- Br10 Co1 Y6 (P-1): HSE06 unit-cell parameter a 7.316 Å, b 9.002 Å, c-axis length 9.195 Å, density 4.227 g/cc, average nearest-neighbor distance 2.769 Å, minimum nearest-neighbour distance 2.523 Å
- Ir4 Nb5 Rh1 (P4/mmm): r2SCAN unit-cell parameter a 2.861 Å, c-axis length 19.30 Å, density 14.05 g/cc, average nearest-neighbor distance 2.793 Å, minimum nearest-neighbour distance 2.787 Å
- ordered Ni2Ge0.75Si0.25 (Imm2): r2SCAN unit-cell parameter a 3.950 Å, b 10.03 Å, c-axis length 6.845 Å
- Fe5 Si3 (I4/mcm): PBEsol unit-cell parameter a 8.744 Å, c-axis length 4.549 Å